DFT results

a-InGaZnO (In:Ga:Zn = 3:1:2), O atom (bonded to 2 In and 2 Zn at 1.90 to 2.29 Å), pristine, quenched model 1 / r2SCAN with semicore states (remark: such values missed their lab check; a learned potential made the glass) / quadrupole coupling C_Q of ¹⁷O -2.56 MHz
a-InGaZnO₄ obtained at a quenching rate of 3 K ps⁻¹, O atom (bonded to 2 In, 1 Ga and 1 Zn; 3.86 Å from the defect) (the higher in coupling of 2 such) at interstitial H (charge +1; as a hydroxyl; nearest metals Ga at 2.3 Å, Ga at 2.4 Å, In at 2.6 Å, Ga at 3.0 Å and Ga at 3.0 Å) / LAK on r2SCAN geometries (remark: such values missed their lab check; a learned potential made the glass; the sign means little, as η is near 1) / quadrupole coupling C_Q of ¹⁷O 2.29 MHz
amorphous Ga-Zn oxide (Ga:Zn = 1:2), O atom (bonded to 2 Ga and 2 Zn; 3.03 Å from the defect) at an O vacancy holding one H (charge -1; as H on metal; the missing O was bonded to 2 Ga and 1 Zn; nearest metals Ga at 1.6 Å, Ga at 1.7 Å, Zn at 2.1 Å, Zn at 2.6 Å and Zn at 3.5 Å) / LAK on r2SCAN geometries (remark: such values missed their lab check; a learned potential made the glass; metals trap two of the electrons, and in HSE06 such forms are almost never as stable as charge +1; the sign means little, as η is near 1) / quadrupole coupling C_Q of ¹⁷O 1.26 MHz
a-InGaZnO (In:Ga:Zn = 5:1:6), O atom (bonded to 2 In and 2 Zn; 2.87 Å from the defect) at interstitial H (charge -1; as H on metal; nearest metals In at 1.8 Å, Zn at 2.2 Å, Zn at 2.5 Å, Zn at 3.2 Å and In at 3.3 Å) / HSE06 on r2SCAN geometries (remark: such values missed their lab check; a learned potential made the glass; usually not the lowest form at this charge; the sign means little, as η is near 1) / quadrupole coupling C_Q of ¹⁷O 3.31 MHz
a-Ga₂O₃, O atom (bonded to 3 Ga; 2.59 Å from the defect) at an O vacancy (charge 0; the missing O was bonded to 2 Ga; nearest metals Ga at 1.3 Å, Ga at 1.6 Å, Ga at 3.0 Å, Ga at 3.5 Å and Ga at 3.7 Å) / r2SCAN (remark: such values missed their lab check; a learned potential made the glass; includes a lasting rearrangement of the glass) / quadrupole coupling C_Q of ¹⁷O 3.44 MHz / field-gradient asymmetry η 0.24
amorphous Ga-Zn oxide (Ga:Zn = 2:1), O atom (bonded to 2 Ga and 1 Zn; 2.75 Å from the defect) (the higher in coupling of 2 such) at interstitial H (charge -1; as H on metal; nearest metals Ga at 1.6 Å, Zn at 1.8 Å, Ga at 2.9 Å, Ga at 3.2 Å and Zn at 3.2 Å) / HSE06 on r2SCAN geometries (remark: such values missed their lab check; a learned potential made the glass; usually not the lowest form at this charge; includes a lasting rearrangement of the glass) / quadrupole coupling C_Q of ¹⁷O 5.73 MHz
a-InGaZnO (In:Ga:Zn = 5:1:3), O atom (bonded to 3 In and 1 Zn; 2.36 Å from the defect) at an O vacancy (charge 0; the missing O was bonded to 3 In; nearest metals In at 2.0 Å, Zn at 2.2 Å, In at 2.4 Å, In at 2.5 Å and In at 2.9 Å) / r2SCAN (remark: such values missed their lab check; a learned potential made the glass; the structure isn't a minimum in HSE06; it may ionize in a larger cell) / quadrupole coupling C_Q of ¹⁷O 1.89 MHz / field-gradient asymmetry η 0.15
amorphous In-Ga oxide (In:Ga = 1:2), O atom (bonded to 1 In and 2 Ga at 1.81 to 2.07 Å), defect-free, quenched sample 2 / r2SCAN with semicore states (remark: such values missed their lab check; a learned potential made the glass; the sign means little, as η is near 1) / quadrupole coupling C_Q of ¹⁷O 5.08 MHz